DFT results

Compound & Symmetry & Functional & Remark & Formation energy referenced to the Fm-3m phases of Li2O and Rb2O [meV per atom] \\
\hline
RbLi7O4 & P-43m & r2SCAN+rVV10 & doubtful: it includes the strain energy of another functional's geometry & 320.4 \\